Simulation summary

| Formula | Space group | Case | Theory | Remark | Result |
|---|---|---|---|---|---|
| BN | - | 2D sheet | SCAN | - | conduction band minimum below the vacuum level 0.84 eV |
| In2SeS | - | P incorporated on the Se sublattice in a sheet, site fraction 1/9 | WC | - | total spin magnetic moment of the cell 0.999 μB; maximum local spin moment 0.190 μB |
| BeCdSSe | R3m | (11-20) surface, 5.8 Å film | PBE0@PBE | - | ionization potential 7.00 eV |
| AlBN2 | - | sheet | RPBE | - | conduction band minimum below the vacuum level 1.83 eV |
| trigonal In4TeSeS2 | No. 156 | neutral Te-site vacancy, cell size N_atoms = 32 | PBE+D3(BJ) | - | average nearest-neighbor outward relaxation at the defect site -0.341 Å; maximum host-atom displacement 0.360 Å |
| monoclinic HfWN2O2 | No. 7 | - | GGA-PBEsol | - | unit-cell edge length a 4.994 Å; cell parameter along the b axis 5.031 Å; lattice parameter c 5.189 Å; crystallographic density Dx 10.90 g/cm³; mean NN distance 1.980 Å; conventional unit cell angle β 99.38 ° |
| rhombohedral Y3TiO6 | No. 146 | - | optB88-vdW | doubtful: it includes the strain energy of another functional's geometry | E_form -3.78 eV/atom |
| tetragonal Ca4AsSbO(100) surface | No. 107 | 4.6 Å slab | GGA-PBEsol | - | conduction band minimum below the vacuum level 1.71 eV |
| rhombohedral NaYS2 | No. 166 | - | GGA-PBE | - | E_form -1.87 eV/atom |
| geikielite (MgTiO3) | - | Li incorporated on the Mg sublattice, site fraction 1/8 | GGA-PBE | - | total spin magnetic moment of the cell 1 μB; maximum local spin moment 0.067 μB |
| tetragonal Ti2Ag | No. 139 | neutral Ti-on-Ag antisite, biaxially strained by +2% in the (001) plane, supercell of 27 atoms, titanium-rich | r²SCAN | doubtful: it includes the strain energy of another functional's geometry | formation energy 0.70 eV |
| rhombohedral TiCrC2 | No. 166 | neutral Ti-site vacancy, cell size N_atoms = 28 | GGA-PBEsol | - | average DOS within approximately ±0.4 eV of the Fermi level 0.490 states/eV per atom; total spin magnetic moment of the cell 0.003 μB; maximum local spin moment 0.003 μB |